Q: What does DFT (PBEsol) give for hexagonal lithium tantalum telluride (LiTaTe2) in No. 194?
A: The formation energy is -0.57 eV per atom.

Task: estimate the DFT (PBEsol) result for tetragonal Sr-In-Bi compound Sr2InBi5 in No. 139 (started as Fmmm).
Answer: formation energy -0.48 eV per atom

Task: estimate the DFT (r2SCAN) result for tetragonal Rb2I3BrF2 in No. 107.
Answer: formation energy -1.56 eV per atom

Q: What does DFT (PBEsol) give for orthorhombic vanadium molybdenum boride (VMoB2) in No. 38?
A: The formation energy is -0.75 eV per atom.

Task: estimate the DFT-LDA result for Ruddlesden–Popper Sr3Ti2O7 (remark: doubtful: it includes the strain energy of another functional's geometry).
Answer: formation energy -3.54 eV per atom

Q: What does DFT (r2SCAN) give for Ca2Ir2Al7Cd in P2/m?
A: The formation energy is -0.55 eV per atom.

Task: estimate the PET-OMat-S (machine-learned potential) result for cubic Ti-Ta-Mo compound TiTa2Mo in No. 225.
Answer: formation energy -0.04 eV per atom

Q: What does DFT (PBEsol) give for Ba2TaNbO6 in P4/mmm?
A: The formation energy is -3.03 eV per atom.

Q: What does PET-OMat-S (machine-learned potential) give for orthorhombic Ba3SiBr2 in No. 71?
A: The formation energy is -1.37 eV per atom.

Q: What does LAK give for rhombohedral gallium scandium oxide (GaScO3) in No. 160?
A: The formation energy is -2.75 eV per atom.

Task: estimate the AM05 result for rhombohedral titanium nickel telluride (Ti3NiTe6) in No. 148 (remark: doubtful: it includes the strain energy of another functional's geometry).
Answer: formation energy -0.61 eV per atom

Task: estimate the WC result for tetragonal ordered CuS0.8Te0.2 in No. 82 (remark: doubtful: it includes the strain energy of another functional's geometry).
Answer: formation energy -0.17 eV per atom

Task: estimate the DFT-LDA result for Hg3STe2 in P1 (remark: doubtful: it includes the strain energy of another functional's geometry).
Answer: formation energy -0.17 eV per atom

Q: What does revTPSS give for tetragonal calcium gold silicide (CaAu2Si2) in No. 139 (remark: doubtful: it includes the strain energy of another functional's geometry)?
A: The formation energy is -0.50 eV per atom.

Q: What does DFT (PBEsol) give for tetragonal Ge4RuCo4Ni in No. 123?
A: The formation energy is -0.11 eV per atom.

Task: estimate the DFT (r2SCAN) result for tetragonal Zr3Pt4Sb2As2 in No. 121.
Answer: formation energy -0.97 eV per atom

Q: What does DFT (PBEsol) give for orthorhombic Ag2SbGaTe4 in No. 39?
A: The formation energy is -0.02 eV per atom.

Q: What does AM05 give for monoclinic LaAlSiO5 in No. 15 (remark: doubtful: it includes the strain energy of another functional's geometry)?
A: The formation energy is -3.09 eV per atom.

Q: What does LAK give for BaTa4C6 in P4/mmm (remark: doubtful: it includes the strain energy of another functional's geometry)?
A: The formation energy is 0.47 eV per atom.

Q: What does DFT (PBEsol) give for monoclinic LaScPd2InGa in No. 11?
A: The formation energy is -0.79 eV per atom.

Task: estimate the PET-OMat-S (machine-learned potential) result for ZrAlFe3Co in R3m (remark: not the ground state).
Answer: formation energy -0.32 eV per atom

Task: estimate the DFT (PBEsol) result for Li4SiGeS6 in P1.
Answer: formation energy -0.99 eV per atom

Q: What does hybrid DFT (HSE06) give for tetragonal lanthanum tin oxide (La2SnO) in No. 129 (remark: doubtful: it includes the strain energy of another functional's geometry)?
A: The formation energy is -2.03 eV per atom.

Q: What does DFT (r2SCAN) give for AgHgInTe3 in Cm?
A: The formation energy is -0.31 eV per atom.

Task: estimate the DFT (PBEsol) result for rhombohedral In5Al3N4As4 in No. 160.
Answer: formation energy -0.09 eV per atom

Task: estimate the hybrid DFT (HSE06) result for monoclinic iron molybdenum telluride (Fe2MoTe6) in No. 12 (remark: doubtful: it includes the strain energy of another functional's geometry).
Answer: formation energy 0.14 eV per atom

Q: What does r²SCAN+rVV10 give for orthorhombic Nb2W2CN2 in No. 44 (remark: doubtful: it includes the strain energy of another functional's geometry)?
A: The formation energy is -0.56 eV per atom.

Q: What does DFT (r2SCAN) give for InAl2C in P63/mmc?
A: The formation energy is -0.06 eV per atom.

Task: estimate the rVV10 result for monoclinic C4H3As3 in No. 7.
Answer: formation energy 0.52 eV per atom

Task: estimate the PET-OMat-S (machine-learned potential) result for hexagonal TaMo3Se6Te2 in No. 187 (remark: doubtful: it includes the strain energy of another functional's geometry).
Answer: formation energy -0.54 eV per atom

Task: estimate the r²SCAN+rVV10 result for CdNi2Al in P4/mmm.
Answer: formation energy -0.33 eV per atom

Q: What does DFT (PBEsol) give for trigonal Pt-Ag-Cu-Al compound PtAgCuAl5 in No. 156?
A: The formation energy is -0.32 eV per atom.